When ReB3 in P63/mmc is calculated with DFT (r2SCAN), the calculated band gap is 0.00 eV. When CsRb2Ag2GaSeS3 in P21/c (temperature: 300) is calculated with Boltzmann equation in r2SCAN+rVV10, the mean width of the phonons, as a share of their frequency, in r2SCAN with dispersion forces at 300 K is 10.5 %. When the (01-11) surface of MgAl2Si2 in P-3m1 is calculated with DFT (r2SCAN), the surface energy is 0.71 J/m2. We ran DFT (r2SCAN) on TlGdTi2O6 in No. 26 and found that its formation energy is -3.03 eV/atom. We ran r2SCAN+rVV10 on Cs2HgGeTe4 in No. 15 and found that its calculated band gap is 0.73 eV. We ran DFT (r2SCAN) on SmNi2Si2 in I4/mmm (remark: 4f moments left out) and found that its net magnetic moment is 0.00 μB/atom. We ran hybrid DFT (HSE06) on GaSi3C3N in Pm and found that its lattice thermal conductivity in its best direction at 300 K by the Boltzmann equation in HSE06 is 199.63 W/(m K). When a (001)-oriented surface of Y11Fe12C18 in No. 139 is calculated with DFT (r2SCAN), the surface energy is 1.24 J/m2. When Nb(BO3)(TeO3) in No. 143 is calculated with r2SCAN+rVV10, the calculated least direct gap is 3.31 eV. We ran Boltzmann equation in r2SCAN on bismuth dioxide in No. 15 and found that its share of the lattice thermal conductivity that is tunnelling between modes at 300 K by the Boltzmann equation in r2SCAN is 5.76 %, its ratio of the best direction's lattice thermal conductivity to the worst's at 300 K by the Boltzmann equation in r2SCAN is 1.84, its lattice thermal conductivity in its worst direction at 300 K by the Boltzmann equation in r2SCAN is 3.42 W/(m K), its mean width of the phonons, as a share of their frequency, at 300 K by the Boltzmann equation in r2SCAN is 2.17 % and its mean lattice thermal conductivity at 300 K by the Boltzmann equation in r2SCAN is 4.59 W/(m K). When MgSnP2 in No. 115 is calculated with DFT (r2SCAN), the bulk modulus is 64 GPa. We ran DFT (r2SCAN) on the (10-17) surface of AgScTe2 in R-3m (remark: perhaps lowered by a distortion) and found that its surface energy is 0.24 J/m2. We ran harmonic phonons (r2SCAN+U, with PBEsol+U's Born charges) on MnVF4 in P2/m and found that its lowest optical phonon at Γ (negative if imaginary) by r2SCAN+U is 25 cm⁻¹, its highest phonon at Γ without the LO shift by r2SCAN+U is 522 cm⁻¹, its lowest phonon among the waves that double the cell (negative if imaginary) by r2SCAN+U is 14 cm⁻¹, its most imaginary phonon (negative, or 0 if there is none) by r2SCAN+U is 0 cm⁻¹, its top of the phonon spectrum by r2SCAN+U is 524 cm⁻¹ and its mean phonon frequency by r2SCAN+U is 266 cm⁻¹. When zinc germanium arsenide in No. 33 is calculated with DFT (r2SCAN), the lattice thermal conductivity in its best direction at 300 K by the Boltzmann equation in r2SCAN is 16.94 W/(m K). We ran DFT (r2SCAN) on Mn3Fe in No. 47 and found that its shear modulus is 55 GPa and its Young's modulus is 136 GPa. When strontium zinc oxysulfide in No. 160 is calculated with Meep, on r2SCAN with the gap of HSE06, the wire-grid extinction ratio at 193 nm is 34.1 dB and the wire-grid transmittance at 193 nm is 23 %.